First-principles data

With r2SCAN, we obtain for a Zn_Cu center in Ag2 Cu1 Ta1 Te4 [#111] (1/4 substitution) a total spin moment per cell of 0.999 μB and a maximum site-projected spin moment of 0.349 μB. With rVV10, we obtain for As substituting for Cu in CuSiO3 [Pmma] (1 in 6) (remark: not the ground state) a total spin moment per cell of 4 μB and a maximum site-projected spin moment of 0.621 μB. Calculations on a V_Cs^{0} center in cesium octahydrotriborate [#63] (72-site supercell) with HLE17 yield a total spin moment per cell of 1 μB and a maximum site-projected spin moment of 0.277 μB. With r²SCAN+D4, we obtain for a V_Cs^{0} center in Cs1 Cu1 S1 [#63] (36-site supercell) a total spin moment per cell of 1 μB and a maximum site-projected spin moment of 0.078 μB.